W_Mo defect at a depth of 4.6 Å in Mo/Si-terminated tetragonal MoSi$_{2}$(110) / rev-vdW-DF2 / W height above the topmost atoms of the clean surface -4.55 Å / off-site displacement of W 0.01 Å / distance from the tungsten atom to its nearest silicon neighbor 2.61 Å / q$_{Bader}$(W) 0.06 e / Δr$_{max}$ (host atoms) 0.02 Å
unsupported (100) nanosheet of 4 cation layers taken from cubic rock-salt GaN (Fm-3m), without adsorbed species / LDA on r2SCAN+rVV10 geometries (remark: not checked against measurements) / surface energy per unit area (mean of both faces) 1.25 J m⁻² / total energy minus that of bulk wurtzite (B4, P63mc) 1220.5 meV per cation / energy of the crystal that it was cut from relative to the bulk wurtzite (P63mc) phase 872.5 meV per cation / magnitude of the vacuum potential step across the slab 0.00 eV
bare Ru(0001) versus amorphous SiO2 with 4.1 OH per nm², initial uptake of (1-ethyl-1,4-cyclohexadiene)(ethylbenzene)ruthenium after the inhibitor acetylacetone (enol) (100 Pa; a full layer wherever it stays), precursor at 10 Pa / transition-state theory on rev-vdW-DF2//r2SCAN+rVV10 (no better than guessing on published processes) (remark: this method missed its lab check on sticking probabilities; first steps on ideal surfaces, not a film's selectivity; one patch of a glass that a learned potential made; the limits are for a further step that takes 1 s or no time; the reference surface relaxed to a lower form; the slab has a lower form; this approach missed its lab check on selectivity; uptake on Ru(0001) is rough; uptake on SiO2 is rough) / lower bound on log10 of the ratio of uptake rates, Ru(0001) to SiO$_{2}$, at 150 °C -25.9 / lower bound on log10 of the ratio of uptake rates, Ru(0001) to SiO$_{2}$, at 250 °C -20.7 / lower bound on log10 of the ratio of uptake rates, Ru(0001) to SiO$_{2}$, at 350 °C -17.1 / upper limit of log10 of the uptake rate on Ru(0001) over that on SiO$_{2}$ at 150 °C -19.8 / upper limit of log10 of the uptake rate on Ru(0001) over that on SiO$_{2}$ at 250 °C -12.9 / upper limit of log10 of the uptake rate on Ru(0001) over that on SiO$_{2}$ at 350 °C -9.9
Cu(553) slab (Fm-3m, #225), vicinal to (111), no surface reconstruction / r2SCAN+rVV10 on rescaled PBEsol geometries (remark: not checked against measurements) / surface energy per unit area 1.99 J m⁻² [experiment: Cu (Fm-3m): mean surface energy 1.65 J/m²]
the gas-phase dissociative ionization e⁻ + CFClBrI → CFClI + Br⁺ + 2 e⁻ / ωB97M-V//ωB97X-D3(BJ) / thermodynamic threshold (T = 0 K) 14.16 eV
(La, Sc)-codoped Pbcn HfO$_{2}$ with 6.25% La and 6.25% Sc on the cation sublattice and 3.12% compensating vacancies on the O sublattice, unstressed, disorder represented by a single Hf$_{28}$La$_{2}$Sc$_{2}$O$_{62}$ quasirandom cell / HSE06 on r2SCAN+rVV10 geometries (remark: not checked against measurements) / energy relative to the polar orthorhombic Pca2_1 phase 14.6 meV per formula unit
the reaction Ni(CH2CHCH2)2* + H* → Ni(CH2CHCH2)* + CH3CHCH2* on Ni-terminated δ-Ni2Si(100) (axes b < a < c) / rev-vdW-DF2 (remark: the barrier may be far too high, as the path may not begin at the reactant's lowest pose) / Ni-C bond length in the transition state (breaking bond) 2.14 Å / C-H bond length in the transition state (forming bond) 1.65 Å / ν$_{imag}$ of the transition state (magnitude, slab frozen) 823 cm-1 / net charge on the adsorbate at the saddle point (Bader partitioning) -0.44 e / ZPVE correction to the forward barrier height -0.01 eV
cyclo-CCH(O)CH$_{2}$CH$_{2}$CHCH adsorbed on Ru(10-11) / r2SCAN+rVV10//rev-vdW-DF2 (remark: the same calculation in rev-vdW-DF2 missed its lab check) / formation energy relative to H$_{2}$O(g), CH$_{4}$(g) and H$_{2}$(g) 4.98 eV
gaseous GaMeEt⁺, singlet, cation of: ethyl(methyl)gallium / ωB97X-D3(BJ) / shortest Ga–C bond length (central atom to ligand) 1.908 Å / largest Ga–C separation between centre and ligand 1.919 Å / angle subtended at Ga by two C atoms 179 °
gas-phase reaction Ge(SiH3)Cl3 → Ge(SiH3)Cl2 + Cl / ωB97M-V//PBE0-D3(BJ) / bond dissociation enthalpy (BDE) at 298 K 376.3 kJ mol⁻¹ / reaction Gibbs free energy at 298 K and 1 bar 332 kJ mol⁻¹ / reaction Gibbs free energy at 500 K and 1 bar 301 kJ mol⁻¹ / reaction Gibbs free energy at 700 K and 1 bar 270 kJ mol⁻¹
gaseous IrHF2, name: difluorohydridoiridium / ωB97M-V//ωB97X-D3(BJ) / spin multiplicity of the ground state 3
single Pd atom on free-standing monolayer 1H-MoS$_{2}$ with a single Mo vacancy / rev-vdW-DF2 on r2SCAN+rVV10 geometries (remark: not checked against measurements; a trap on the path costs more to leave; leaving the opening costs more) / trans-sheet penetration energy barrier measured from the as-landed position 0.00 eV
polar orthorhombic (Pca21) ZrO$_{2}$ with Si on 6.25% of the cation sites, -2% biaxially strained (001) film, disorder represented by a single Zr$_{30}$Si$_{2}$O$_{64}$ SQS, concerted polarization flip along the tetragonal pathway / DFT-PBEsol (remark: the same calculation in r2SCAN+rVV10 missed its lab check; real films switch at far lower fields) / intrinsic coercive field from the maximum slope of the switching path, forward 15.3 MV/cm / intrinsic coercive field from max. dE/dP along the path, backward switching 10.9 MV/cm
O-precovered Mo(110) (θ = 0.5 ML, threefold hollows, 2×1 structure), reaction aniline → C6H6N* + H* (by C-H scission, on the surface's metal atoms), 1.12 nm² supercell, gas pressure 10 Pa / transition-state theory on rev-vdW-DF2//r2SCAN+rVV10 (remark: this method missed its lab check on sticking probabilities; assumes that the H is carried off; with estimated vibrations) / log10(net TOF / s⁻¹) at 150 °C, without competing reactions -0.2 / log10(net TOF / s⁻¹) at 250 °C, without competing reactions -0.3 / log10(net TOF / s⁻¹) at 350 °C, without competing reactions -0.4 / log10(net TOF / s⁻¹) at 450 °C, without competing reactions -0.5
gas-phase ion-pair formation e⁻ + ZnEt(NH2) → Zn(NH2)⁻ + C2H5⁺ + e⁻ / CCSD(T)//ωB97X-D3(BJ) (remark: not checked against measurements) / thermodynamic threshold (T = 0 K) 9.98 eV
methylated a-SiO$_{2}$ (SiOCH model) with 2.8 Si-CH$_{3}$ and 1.4 OH per nm², reaction O-H* + Hf(NMe2)4 → O-Hf(NMe2)3* + HNMe2 (Hf(NMe2)4 = tetrakis(dimethylamido)hafnium) at a full inhibitor layer of bis(dimethylamino)dimethylsilane (bound by SiMe2(NMe2)2 + H* → SiC4H12N* + C2H7N; 0.7 per nm²), lateral cell area: 1.45 nm² / rev-vdW-DF2//r2SCAN+rVV10 (remark: not checked against measurements; one patch of a glass that a learned potential made; the slab may have a lower form; the top may be a constrained point on the way into the layer) / ΔE$_{TS}$ (vs. separated reactants) -0.25 eV
the reaction cyclo[C(CH)CHCHCHCH]* + O* → cyclo[C(C)CHCHCHCH]* + OH* on Ir(111) / rev-vdW-DF2 (remark: not checked against measurements) / surface reaction energy ΔE, each adsorbate in its own cell 0.28 eV
melt-quenched amorphous InGaZnO$_{4}$ (quench rate 3 K/ps), In atom (bonded to 6 O; 3.52 Å from the defect) at an O vacancy holding two H (charge +2; as one H on metal and a hydroxyl; the missing O was bonded to 2 In and 1 Ga; nearest metals Ga at 1.9 Å, In at 2.0 Å, In at 2.3 Å, Ga at 3.3 Å and Zn at 3.6 Å) / HSE06 on r2SCAN geometries (remark: such values missed their lab check, which had only other elements; a learned potential made the glass; the sign means little, as η is near 1) / ¹¹⁵In NQCC (C_Q) -146 MHz
a-HfO$_{2}$ with an OH site density of 6.7 sites/nm², methoxytrimethylsilane adsorbed, 1.19 nm² supercell, gas pressure 10 Pa / transition-state theory on r2SCAN+rVV10 (remark: not checked against measurements; one patch of a glass that a learned potential made) / log10 of the equilibrium fractional coverage of the molecular (non-dissociated) precursor state at 250 °C, ignoring its reactions -3.2
vacant N site near the interface of Si$_{3}$N$_{4}$ on both polar faces of GaN, 1.4 Å into the GaN from interface 1, the Ga face, (0001), of GaN against Si3N4, at a site bonded to 4 Ga, Fermi level at the VBM of GaN, against N2 molecules / DFT-HSE06 (remark: one site in one model; not checked against measurements) / defect formation energy E$_{f}$ for q = +3 -0.04 eV / defect formation energy E$_{f}$ for q = +2 0.48 eV / defect formation energy E$_{f}$ for q = +1 0.84 eV / defect formation energy E$_{f}$ for q = 0 3.86 eV / defect formation energy E$_{f}$ for q = -1 7.06 eV
gas-phase dissociative electron attachment e⁻ + TiCl2(OEt) → TiCl(OEt) + Cl⁻ / B2GP-PLYP-D3(BJ)//ωB97X-D3(BJ) (remark: not checked against measurements) / thermodynamic threshold (T = 0 K) 1.23 eV
Hf(OiPr)4 adsorbed on TiN(111), with a full layer of NH in the places of the next N, coverage 0.68 per nm², intact / vdW-DF2 (remark: not checked against measurements; an idealized termination; counts from the monomer, though the vapour can be largely dimers) / adsorption energy E$_{ads}$ (negative = exothermic) -0.68 eV
amorphous oxide of In and Zn in the atomic ratio 1:3, Zn atom (bonded to 4 O; 2.68 Å from the defect) at interstitial H (charge +1; as a hydroxyl; nearest metals Zn at 2.3 Å, In at 2.5 Å, Zn at 2.7 Å, Zn at 2.7 Å and Zn at 2.8 Å) / HSE06 on r2SCAN geometries (remark: such values missed their lab check; a learned potential made the glass; includes a lasting rearrangement of the glass) / ⁶⁷Zn C_Q 45.9 MHz
the gas-phase reaction [Bi(OEt)3]2 → 2 Bi(OEt)3 / r2SCAN-D4//PBE0-D3(BJ) (remark: not checked against measurements) / dissociation enthalpy at 298 K 85.5 kJ mol⁻¹